DFT results

Within PBEsol ΔSCF on r2SCAN+rVV10 geometries, a surface N atom (bonded to 2 Si, and to C and Mg of the adsorbate; 0.5 Å below the adsorbate-free surface's top heavy atom) beside reacted MgCp2 (split into C5H5Mg (on N and Si) and C5H5 (on Si)) on bare β-Si3N4(0001) (coverage 0.67 per nm²) (remark: its lab check passed, but had no case like this; the surface is metastable, as it has a lower form; other products may be lower) is found to have a N 1s core-level binding energy (CLBE, from the surface's pre-adsorption vacuum level, aligned to one measured peak) of 403.72 eV and a N 1s chemical shift referenced to the substrate's own N 1s line of 0.91 eV.